DFT results

PBEsol, with HSE06's band energies run on Cd4TeSeS2 (space group I-42m) finished: product of the hole mobility and the 3/2 power of the relative DOS effective mass = 31 cm2/V·s, ab-plane hole mobility μ_h for tetragonal, trigonal or hexagonal symmetry = 83 cm2/V·s
PBEsol, with HSE06's band energies run on tetragonal Au3 Br1 Rb4 (space group P4/mmm, no. 123) finished: product of the hole mobility and the 3/2 power of the relative DOS effective mass = 11 cm2/V·s, ab-plane hole mobility μ_h for tetragonal, trigonal or hexagonal symmetry = 87 cm2/V·s
PBEsol, with HSE06's band energies run on titanium(IV) oxide-II, carriers: both (remark: not converged) finished: product of the hole mobility and the 3/2 power of the relative DOS effective mass = 140 cm2/V·s, momentum relaxation time τ_m for holes = 28 fs, magnitude of the Seebeck coefficient at a hole concentration of 10¹⁸ cm⁻³ in that model = 530 uV/K, ambipolar mobility = 14 cm2/V·s
PBEsol, with HSE06's band energies run on tetragonal Ag1 In5 Se8 (space group P4̄2m, no. 111) finished: product of the hole mobility and the 3/2 power of the relative DOS effective mass = 52 cm2/V·s, ab-plane hole mobility μ_h for tetragonal, trigonal or hexagonal symmetry = 6 cm2/V·s